Formula	Symmetry	Method	Remark	Result
Sn2NiF6	P-3	r2SCAN	-	harmonic average of the effective mass of holes over crystal directions 2.995 m_0; max. atomic spin moment ms 1.748 μB
Cs2GeCl5Br	I4mm	MS1	doubtful	harmonic average of the effective mass of holes over crystal directions 1.903 m_0
Mg2Pb3S3Se2	R3m	r2SCAN	-	harmonic average of the effective mass of holes over crystal directions 0.264 m_0
AlGaBi2V4O16	P1	r2SCAN	doubtful	harmonic average of the effective mass of holes over crystal directions 1.587 m_0
CsKMg2Sb2	P4mm	HSE06	-	harmonic average of the effective mass of holes over crystal directions 0.489 m_0; isotropic shear modulus μ (Hill approximation) 11.86 GPa; Young's modulus (Voigt–Reuss–Hill average) 29.07 GPa; C11 50.80 GPa; C12 6.35 GPa; C13 10.16 GPa
NaSnF2Cl	P21/m	r2SCAN	doubtful	harmonic average of the effective mass of holes over crystal directions 1.556 m_0
Be2Zn3SSe4	I-4m2	PBEsol	-	harmonic average of the effective mass of holes over crystal directions 0.340 m_0; isotropic shear modulus μ (Hill approximation) 36.53 GPa; Young's modulus (Voigt–Reuss–Hill average) 93.99 GPa; C11 128.1 GPa; C12 32.93 GPa
nickel dioxide (NiO2)	P63mc	rVV10	doubtful: it relaxed to a cell whose proportions differ from the given one's by over 8%	harmonic average of the effective mass of holes over crystal directions 3.826 m_0